First-principles data

compound & symmetry & functional & remark & mixing energy relative to TaWN2 and TaCrN2 in the P-6m2 structure [meV/atom] \\
\hline
trigonal W3CrTa4N8 & #156 & MS2 & doubtful: it includes the strain energy of another functional's geometry & -63.92 \\